{"compound": "orpiment (As2S3)", "space_group": "P21/c", "method": "Boltzmann equation in r2SCAN+rVV10", "off-diagonal fraction κ_OD/κ_L at 300 K (BTE, r2SCAN) [%]": 3.56, "anisotropy factor κ_lat(max)/κ_lat(min) at T = 300 K from the BTE with the r2SCAN meta-GGA": 6.60, "300 K lattice thermal conductivity (LTC) in the lowest-κ direction from r2SCAN Boltzmann transport calculations [W/(m K)]": 0.96, "average phonon linewidth-to-frequency ratio at 300 K from the Boltzmann transport equation with r2SCAN [%]": 1.18, "isotropically averaged lattice contribution to the thermal conductivity at 300 K (vdW-corrected r2SCAN) [W/(m K)]": 3.41, "observed": "As2S3 (amorphous): thermal conductivity 0.17 W/(m K) (300 K)"}
{"compound": "Ca3Ta2O8", "space_group": "I41/a", "method": "Boltzmann equation in r2SCAN", "off-diagonal fraction κ_OD/κ_L at 300 K (BTE, r2SCAN) [%]": 35.98, "average phonon linewidth-to-frequency ratio at 300 K from the Boltzmann transport equation with r2SCAN [%]": 3.54}
{"compound": "Cd2ZnO3", "space_group": "Imm2", "method": "Boltzmann equation in r2SCAN", "off-diagonal fraction κ_OD/κ_L at 300 K (BTE, r2SCAN) [%]": 1.53, "anisotropy factor κ_lat(max)/κ_lat(min) at T = 300 K from the BTE with the r2SCAN meta-GGA": 1.36, "300 K lattice thermal conductivity (LTC) in the lowest-κ direction from r2SCAN Boltzmann transport calculations [W/(m K)]": 9.08, "average phonon linewidth-to-frequency ratio at 300 K from the Boltzmann transport equation with r2SCAN [%]": 1.26, "mean phonon thermal conductivity at 300 K calculated with the r2SCAN functional [W/(m K)]": 10.5}
{"compound": "BiSb3Te6", "space_group": "R3m", "method": "Boltzmann equation in r2SCAN+rVV10", "remark": "relaxed again to a volume 8% larger than its try's", "off-diagonal fraction κ_OD/κ_L at 300 K (BTE, r2SCAN) [%]": 15.48, "mean phonon Γ/ω (r2SCAN+vdW, 300 K) [%]": 3.3, "direction-averaged lattice contribution to the thermal conductivity at 300 K from Boltzmann transport theory at the r2SCAN level [W/(m K)]": 1.25, "observed": "Bi0.5Sb1.5Te3 (alloy, R-3m): thermal conductivity 0.9 W/(m K) (298 K, lattice part, p-type, excess Te)"}